Relaxed structures from a DFT study of As on Ga's site at the P core of the 30° Shockley partial in GaP (F-43m)

They can include metastable forms and reference structures, such as a clean host or a free molecule. Learned potentials proposed many of the starting structures, and made any amorphous part.

The defect in the dipole's cell (AsGa287P288, charge +1, net moment 1 μB), relaxed in r2SCAN:
576
Lattice="20.6184 -18.908 0.9328 19.5518 18.908 -0.8187 0 0 15.4207" pbc="T T T"
P 12.019 9.042 -0.345
Ga 27.622 9.848 -0.271
P 16.541 5.902 -0.178
Ga 25.438 6.686 -0.188
P 18.747 9.041 -0.155
P 25.414 9.042 -0.194
Ga 14.262 9.824 -0.227
P 14.286 12.192 -0.202
P 21.073 2.745 -0.068
Ga 16.606 3.545 -0.118
Ga 23.285 3.537 -0.086
P 23.225 5.895 -0.141
Ga 18.771 6.681 -0.143
Ga 20.975 9.826 -0.145
P 20.981 12.188 -0.109
Ga 16.529 12.971 -0.126
Ga 23.204 12.977 -0.131
Ga 21.185 0.387 0.042
P 16.588 15.334 -0.044
P 23.237 15.345 -0.049
Ga 18.83 16.134 -0.012
P 12.511 -0.434 0.055
Ga 12.504 -2.797 0.23
Ga 25.824 -2.753 0.237
P 28.169 -6.682 0.391
Ga 10.325 -6.048 0.43
P 10.358 -3.739 0.397
P 30.425 -3.46 0.4
Ga 30.407 -5.852 0.485
P 8.075 -6.717 0.58
Ga 5.907 -2.782 0.737
Ga 32.692 -2.707 0.823
P 6.047 -0.378 0.972
Ga 3.838 0.422 1.022
P 39.618 -0.404 1.064
Ga 37.415 0.402 1.111
P 32.855 -0.355 1.214
P 4.054 2.776 1.175
Ga 6.32 3.506 1.216
P 9.25 -0.571 1.304
P 6.394 5.873 1.332
Ga 33.16 3.615 1.44
P 33.201 5.96 1.473
Ga 8.645 6.643 1.494
P 10.995 2.681 1.613
P 30.952 2.89 1.613
Ga 28.756 6.742 1.616
P 28.746 9.086 1.632
Ga 10.894 9.847 1.558
Ga 13.217 3.527 1.722
P 13.165 5.888 1.651
P 26.56 5.91 1.729
Ga 15.403 6.677 1.734
P 15.387 9.04 1.713
Ga 24.307 9.829 1.743
P 24.406 2.749 1.844
P 17.73 2.751 1.834
Ga 19.953 3.535 1.849
Ga 26.608 3.55 1.79
P 19.89 5.894 1.792
Ga 22.112 6.68 1.787
P 22.087 9.04 1.778
Ga 17.623 9.822 1.769
P 17.636 12.184 1.804
P 24.308 12.19 1.778
Ga 19.867 12.972 1.827
P 28.887 -0.394 1.902
Ga 11.306 0.339 1.893
Ga 24.531 0.391 1.948
P 19.912 15.334 1.91
Ga 22.137 16.136 1.903
P 15.658 -0.395 2.007
P 22.326 -0.404 1.973
Ga 17.868 0.395 1.98
P 18.003 -16.14 2.118
Ga 20.228 -15.34 2.091
P 20.237 -3.543 2.097
Ga 15.78 -2.753 2.11
Ga 22.459 -2.762 2.107
P 20.294 -12.981 2.163
Ga 15.865 -12.175 2.218
Ga 22.525 -12.194 2.176
P 15.87 -9.821 2.235
P 22.55 -9.834 2.2
Ga 24.788 -9.061 2.247
Ga 18.091 -9.039 2.196
P 18.07 -6.682 2.174
P 24.781 -6.697 2.218
Ga 13.616 -5.91 2.242
Ga 20.293 -5.901 2.165
P 13.574 -3.552 2.187
P 26.973 -3.543 2.202
Ga 9.214 -2.795 2.216
Ga 29.201 -2.719 2.248
Ga 30.937 0.632 2.239
Ga 27.015 -5.907 2.29
P 29.281 -9.881 2.391
Ga 11.421 -9.062 2.363
P 11.408 -6.713 2.381
P 31.533 -6.677 2.445
Ga 6.971 -5.924 2.529
Ga 33.784 -5.918 2.649
P 7.011 -3.562 2.61
P 33.836 -3.552 2.73
Ga 36.101 -2.779 2.826
P 2.699 -0.403 2.896
As 7.37 0.222 2.929
Ga 0.505 0.408 2.92
P 36.329 -0.418 3.026
Ga 34.141 0.368 3.11
P 7.449 2.651 3.159
P 34.246 2.757 3.318
Ga 32.098 6.733 3.419
Ga 9.78 3.394 3.474
P 9.759 5.797 3.454
P 29.86 6.026 3.54
P 12.009 9.026 3.511
Ga 29.882 3.705 3.552
Ga 12.005 6.641 3.554
Ga 14.253 9.816 3.629
Ga 27.636 9.846 3.58
P 14.353 2.741 3.689
P 27.729 2.761 3.704
Ga 16.59 3.529 3.741
P 16.53 5.889 3.677
P 23.233 5.896 3.713
Ga 18.762 6.673 3.712
Ga 25.447 6.692 3.662
P 18.741 9.034 3.699
P 25.421 9.049 3.659
Ga 20.969 9.822 3.708
P 14.275 12.187 3.656
P 20.976 12.184 3.743
Ga 16.518 12.966 3.734
Ga 23.2 12.975 3.721
Ga 27.801 0.379 3.844
P 21.08 2.747 3.786
Ga 23.292 3.537 3.766
P 16.569 15.33 3.823
P 23.237 15.339 3.801
P 19.013 -0.399 3.9
P 25.611 -0.407 3.911
Ga 14.463 0.39 3.897
Ga 21.219 0.39 3.892
Ga 18.807 16.132 3.851
P 21.319 -16.134 4.016
Ga 23.555 -15.33 4.035
P 16.906 -3.545 4.035
Ga 19.119 -2.757 4.014
P 12.214 -0.416 3.974
Ga 16.901 -15.342 4.062
P 16.962 -12.98 4.128
P 23.635 -12.974 4.109
Ga 19.185 -12.191 4.098
P 19.201 -9.83 4.121
Ga 21.429 -9.048 4.123
P 21.414 -6.688 4.101
Ga 16.958 -5.902 4.102
Ga 23.646 -5.913 4.13
P 23.592 -3.553 4.057
Ga 12.44 -2.765 4.104
Ga 25.818 -2.76 4.095
Ga 25.884 -12.214 4.172
P 25.918 -9.845 4.188
Ga 14.763 -9.043 4.173
P 14.742 -6.691 4.154
P 28.173 -6.678 4.242
P 30.44 -3.452 4.243
P 12.549 -9.836 4.256
Ga 28.161 -9.059 4.291
Ga 10.261 -5.87 4.288
Ga 30.412 -5.844 4.334
P 10.213 -3.475 4.264
P 8.069 -6.708 4.432
Ga 5.898 -2.751 4.572
Ga 32.728 -2.74 4.662
Ga 31.007 0.628 4.728
P 5.927 -0.375 4.805
P 39.566 -0.406 4.946
Ga 3.75 0.426 4.857
Ga 37.372 0.402 4.998
P 4.035 2.773 5.031
P 33.055 -0.414 5.057
Ga 6.308 3.502 5.099
P 6.386 5.875 5.167
Ga 33.187 3.619 5.266
P 33.212 5.962 5.324
Ga 8.639 6.64 5.344
P 30.993 2.873 5.426
Ga 10.891 9.847 5.411
P 10.939 2.664 5.499
P 13.148 5.868 5.512
Ga 28.756 6.745 5.491
P 28.746 9.087 5.496
Ga 13.195 3.501 5.585
Ga 26.608 3.552 5.617
P 19.888 5.89 5.645
P 26.559 5.912 5.584
Ga 15.392 6.663 5.588
Ga 22.11 6.674 5.638
P 15.381 9.028 5.567
P 22.08 9.032 5.631
Ga 17.618 9.812 5.623
Ga 24.299 9.815 5.596
P 24.289 12.17 5.634
P 29.074 -0.342 5.746
P 17.732 2.748 5.684
P 24.406 2.749 5.701
Ga 19.954 3.532 5.7
P 17.633 12.175 5.657
Ga 19.863 12.966 5.679
Ga 22.127 16.133 5.749
P 15.67 -0.404 5.797
P 22.32 -0.405 5.845
Ga 17.876 0.392 5.796
Ga 24.522 0.391 5.827
P 19.906 15.327 5.76
Ga 15.783 -2.761 5.948
P 17.99 -16.139 5.977
Ga 20.215 -15.336 5.953
P 20.289 -12.977 6.021
Ga 22.52 -12.187 6.037
P 18.072 -6.683 6.033
Ga 20.295 -5.902 6.022
P 13.579 -3.564 6.009
P 20.238 -3.544 5.956
Ga 22.46 -2.763 5.965
Ga 11.162 0.351 5.994
Ga 15.873 -12.172 6.069
P 15.874 -9.819 6.092
P 22.551 -9.827 6.056
Ga 24.791 -9.054 6.102
Ga 18.094 -9.039 6.053
P 24.789 -6.688 6.072
Ga 13.621 -5.921 6.081
Ga 27.026 -5.894 6.142
P 26.998 -3.525 6.051
Ga 29.232 -2.684 6.089
P 29.279 -9.883 6.242
Ga 11.421 -9.065 6.179
P 11.408 -6.716 6.163
P 31.529 -6.676 6.299
Ga 9.156 -2.875 6.331
Ga 6.949 -5.957 6.38
Ga 33.78 -5.921 6.512
P 6.945 -3.608 6.462
P 33.826 -3.553 6.604
Ga 36.087 -2.77 6.694
P 2.662 -0.406 6.748
Ga 0.487 0.41 6.776
Ga 7.031 0.412 6.751
P 36.27 -0.404 6.927
P 9.129 -0.588 7.038
Ga 34.076 0.433 7.009
P 7.449 2.734 7.039
P 34.238 2.792 7.181
Ga 9.754 3.457 7.345
P 9.764 5.839 7.313
Ga 32.095 6.736 7.265
Ga 29.891 3.604 7.373
P 29.88 5.958 7.39
Ga 12.009 6.659 7.412
P 12.014 9.038 7.364
Ga 27.621 9.838 7.434
P 14.375 2.739 7.541
P 16.534 5.895 7.531
Ga 25.439 6.681 7.516
P 25.412 9.036 7.513
Ga 14.259 9.816 7.484
P 14.284 12.184 7.51
Ga 27.901 0.433 7.64
P 21.074 2.744 7.64
P 27.716 2.78 7.554
Ga 16.6 3.539 7.591
Ga 23.287 3.535 7.619
P 23.224 5.892 7.568
Ga 18.766 6.675 7.565
P 18.74 9.034 7.554
Ga 20.967 9.817 7.563
P 20.967 12.177 7.599
Ga 16.525 12.965 7.587
Ga 23.188 12.961 7.575
P 25.692 -0.394 7.748
Ga 14.626 0.393 7.73
Ga 21.189 0.386 7.748
P 16.582 15.328 7.673
P 23.207 15.321 7.653
Ga 18.821 16.131 7.708
P 12.467 -0.449 7.796
P 18.977 -0.399 7.754
P 21.315 -16.133 7.872
Ga 16.907 -15.335 7.925
Ga 23.551 -15.328 7.896
P 16.894 -3.543 7.888
P 23.606 -3.544 7.91
Ga 19.109 -2.756 7.868
Ga 25.835 -2.752 7.941
P 16.964 -12.975 7.986
P 23.634 -12.973 7.965
Ga 19.187 -12.188 7.958
Ga 25.885 -12.22 8.026
P 19.206 -9.828 7.978
P 25.918 -9.849 8.041
Ga 14.755 -9.045 8.026
Ga 21.433 -9.044 7.981
P 14.732 -6.69 8.009
P 21.422 -6.684 7.957
Ga 16.95 -5.902 7.956
Ga 23.654 -5.906 7.984
Ga 12.496 -2.813 7.953
P 12.532 -9.821 8.105
Ga 28.16 -9.062 8.145
P 28.17 -6.68 8.097
Ga 10.318 -6.055 8.137
P 10.345 -3.741 8.12
P 30.424 -3.457 8.103
Ga 30.408 -5.851 8.192
P 8.07 -6.729 8.28
Ga 5.86 -2.792 8.416
Ga 32.693 -2.736 8.526
P 5.884 -0.418 8.601
Ga 3.737 0.429 8.688
P 39.596 -0.409 8.816
Ga 37.409 0.403 8.848
P 32.91 -0.376 8.913
P 4.048 2.777 8.883
Ga 6.322 3.542 8.954
P 6.383 5.902 9.04
Ga 33.192 3.627 9.14
P 33.206 5.967 9.179
Ga 8.64 6.656 9.209
P 9.207 -0.602 9.309
P 10.989 2.694 9.322
P 30.971 2.917 9.335
Ga 28.756 6.739 9.321
P 28.745 9.082 9.341
Ga 10.895 9.849 9.267
Ga 13.22 3.528 9.431
P 13.165 5.889 9.362
P 26.559 5.911 9.437
Ga 15.404 6.676 9.444
P 15.387 9.039 9.425
P 17.731 2.748 9.54
Ga 26.604 3.553 9.487
P 19.887 5.891 9.501
Ga 22.109 6.676 9.495
P 22.081 9.034 9.486
Ga 17.624 9.82 9.48
Ga 24.301 9.817 9.451
P 17.637 12.182 9.516
P 24.297 12.174 9.483
Ga 19.868 12.969 9.538
P 24.405 2.749 9.552
Ga 19.952 3.534 9.555
P 19.916 15.331 9.623
Ga 22.142 16.133 9.611
P 15.671 -0.402 9.701
P 22.333 -0.404 9.678
P 28.922 -0.394 9.657
Ga 11.311 0.367 9.651
Ga 17.876 0.393 9.678
Ga 24.54 0.392 9.651
Ga 30.977 0.641 9.746
P 18.001 -16.138 9.834
Ga 20.224 -15.335 9.813
P 20.241 -3.543 9.805
Ga 15.789 -2.761 9.816
Ga 22.464 -2.762 9.815
P 20.293 -12.976 9.88
Ga 15.873 -12.173 9.926
Ga 22.524 -12.189 9.897
P 15.873 -9.821 9.944
P 22.551 -9.829 9.915
Ga 18.094 -9.039 9.907
P 18.073 -6.683 9.884
P 24.784 -6.693 9.929
Ga 13.623 -5.926 9.948
Ga 20.296 -5.901 9.874
P 13.586 -3.569 9.891
P 26.982 -3.538 9.912
Ga 24.79 -9.058 9.958
Ga 27.02 -5.906 9.999
Ga 9.193 -2.897 9.976
Ga 29.219 -2.738 9.969
P 29.28 -9.871 10.101
Ga 11.425 -9.08 10.063
P 11.417 -6.737 10.075
P 31.533 -6.675 10.154
Ga 6.96 -5.956 10.227
P 6.978 -3.606 10.284
Ga 33.786 -5.924 10.361
P 33.837 -3.557 10.442
Ga 7.213 0.384 10.387
Ga 36.102 -2.783 10.543
P 2.716 -0.407 10.618
Ga 0.522 0.407 10.653
P 36.321 -0.42 10.76
Ga 34.147 0.396 10.822
P 7.506 2.706 10.86
P 34.254 2.772 11.032
Ga 32.1 6.73 11.128
Ga 9.793 3.444 11.183
P 9.779 5.833 11.164
P 12.019 9.041 11.221
Ga 29.857 3.708 11.26
P 29.859 6.027 11.251
Ga 12.019 6.661 11.266
Ga 14.261 9.825 11.342
Ga 27.632 9.843 11.289
P 14.364 2.743 11.397
P 27.711 2.773 11.416
Ga 16.598 3.533 11.449
P 16.534 5.893 11.387
P 23.23 5.896 11.421
Ga 18.766 6.676 11.422
Ga 25.443 6.691 11.371
P 18.744 9.036 11.409
P 25.418 9.047 11.368
Ga 20.972 9.822 11.419
P 14.282 12.195 11.369
Ga 16.526 12.97 11.446
Ga 23.208 12.973 11.429
P 21.078 2.747 11.493
Ga 23.287 3.538 11.473
P 20.983 12.184 11.453
P 16.58 15.334 11.537
P 23.259 15.337 11.504
P 19.016 -0.4 11.602
P 25.61 -0.408 11.62
Ga 14.514 0.391 11.597
Ga 21.218 0.39 11.594
Ga 27.787 0.404 11.564
Ga 18.823 16.132 11.566
P 21.327 -16.134 11.73
P 16.911 -3.548 11.743
Ga 19.122 -2.757 11.722
P 12.29 -0.429 11.66
Ga 16.916 -15.336 11.779
Ga 23.568 -15.337 11.75
P 16.963 -12.975 11.843
P 23.639 -12.978 11.825
Ga 19.187 -12.187 11.815
P 19.202 -9.827 11.835
Ga 21.43 -9.045 11.838
P 21.415 -6.686 11.814
Ga 16.96 -5.904 11.811
Ga 23.648 -5.912 11.842
P 23.593 -3.551 11.768
Ga 12.461 -2.784 11.806
Ga 25.821 -2.762 11.806
Ga 25.885 -12.206 11.891
P 25.917 -9.839 11.902
Ga 14.763 -9.048 11.883
P 14.745 -6.697 11.865
P 12.549 -9.841 11.965
Ga 28.161 -9.057 12.004
P 28.17 -6.677 11.955
Ga 10.278 -5.93 11.989
Ga 30.412 -5.86 12.049
P 10.252 -3.556 11.961
P 30.434 -3.468 11.963
P 8.067 -6.713 12.14
Ga 5.935 -2.784 12.262
Ga 32.714 -2.76 12.367
P 6.169 -0.419 12.395
Ga 3.936 0.401 12.498
Ga 30.96 0.64 12.646
P 33.008 -0.411 12.729
P 39.592 -0.407 12.678
Ga 37.388 0.403 12.726
P 4.092 2.762 12.726
Ga 6.358 3.518 12.788
P 6.401 5.887 12.882
Ga 33.195 3.625 12.982
P 33.206 5.966 13.039
P 30.98 2.904 13.139
Ga 8.65 6.653 13.057
Ga 10.897 9.851 13.123
P 10.969 2.681 13.193
P 13.162 5.882 13.221
Ga 28.75 6.75 13.204
P 28.743 9.091 13.207
Ga 13.212 3.515 13.293
Ga 26.592 3.56 13.338
P 26.553 5.917 13.295
Ga 15.402 6.674 13.299
Ga 22.112 6.677 13.35
P 15.389 9.038 13.278
P 22.082 9.035 13.342
Ga 17.627 9.821 13.334
Ga 24.301 9.818 13.308
P 24.295 12.174 13.346
P 17.737 2.751 13.394
P 24.395 2.75 13.409
Ga 19.956 3.535 13.411
P 19.891 5.893 13.356
P 17.646 12.184 13.368
Ga 19.879 12.974 13.39
P 15.698 -0.402 13.505
P 29.017 -0.365 13.471
Ga 17.895 0.395 13.504
Ga 24.503 0.392 13.533
P 19.937 15.338 13.47
Ga 22.17 16.141 13.454
P 22.305 -0.406 13.55
Ga 11.25 0.361 13.624
P 17.998 -16.138 13.694
Ga 20.227 -15.34 13.667
P 20.293 -12.979 13.735
P 18.069 -6.681 13.746
Ga 20.292 -5.901 13.734
P 13.592 -3.569 13.718
P 20.235 -3.543 13.668
Ga 15.793 -2.759 13.657
Ga 22.456 -2.763 13.675
Ga 15.871 -12.171 13.784
Ga 22.525 -12.19 13.75
P 15.87 -9.818 13.806
P 22.552 -9.83 13.769
Ga 24.791 -9.056 13.818
Ga 18.091 -9.038 13.766
P 24.787 -6.689 13.787
Ga 13.624 -5.925 13.791
P 26.992 -3.528 13.768
Ga 29.231 -2.715 13.818
Ga 11.424 -9.075 13.895
P 11.416 -6.732 13.881
Ga 27.024 -5.899 13.857
P 29.284 -9.873 13.954
P 31.532 -6.674 14.014
Ga 9.194 -2.935 13.981
Ga 6.955 -5.957 14.097
Ga 33.781 -5.912 14.223
P 6.965 -3.606 14.178
P 33.821 -3.541 14.316
Ga 36.084 -2.768 14.401
P 2.823 -0.399 14.433
Ga 7.18 0.392 14.425
P 9.272 -0.642 14.51
Ga 0.596 0.402 14.474
P 36.235 -0.399 14.623
Ga 34.028 0.438 14.743
P 7.491 2.726 14.736
P 34.228 2.795 14.898
P 9.777 5.838 15.02
Ga 32.09 6.738 14.988
Ga 9.786 3.453 15.053
Ga 29.872 3.611 15.116
P 29.872 5.963 15.098
Ga 12.017 6.664 15.12
P 14.384 2.747 15.253
P 27.699 2.779 15.262
P 25.655 -0.398 15.45
Ga 14.656 0.401 15.434
Ga 27.852 0.431 15.374
P 18.973 -0.397 15.472
P 21.343 -16.138 15.577
Ga 16.902 -15.337 15.636
Ga 23.58 -15.345 15.586
P 16.89 -3.54 15.604
P 23.597 -3.547 15.621
Ga 19.106 -2.754 15.581
P 16.96 -12.977 15.698
P 23.647 -12.986 15.671
Ga 19.184 -12.189 15.668
Ga 25.896 -12.227 15.739
P 19.203 -9.829 15.688
Ga 14.751 -9.041 15.742
Ga 21.43 -9.045 15.691
P 14.728 -6.685 15.726
P 21.418 -6.686 15.667
Ga 16.946 -5.898 15.67
Ga 23.649 -5.908 15.696
P 25.921 -9.855 15.756
P 12.529 -9.818 15.826
Ga 28.162 -9.064 15.858
